{"formula": "m-zirconia", "case": "substitutional lanthanum on the zirconium site adjacent to substitutional nitrogen on the oxygen site (La_{Zr}–N_{O}), charge -1, spin 1/2, on the O site with 4 Zr at a mean 2.21 Å, about C1 symmetry, nucleus: Zr with 6 O at 2.06 to 2.26 Å and 1 N at 2.28 Å, 2.28 Å from the atom with the most spin", "xc": "PBEsol on HSE06 geometries", "remark": "this charge is never the stable one; the isotropic part lacks core polarization", "axial hyperfine parameter b of ⁹¹Zr (defined by A∥ = a + 2b) [MHz]": 0.62}